Within optB88-vdW//rev-vdW-DF2, BHI adsorbed on Mo(110) (remark: the same calculation in rev-vdW-DF2 missed its lab check; some starts fell apart, so it may be short-lived) is found to have a ΔE_form with BH3, HI and H2 gases as the energy reference of -3.14 eV.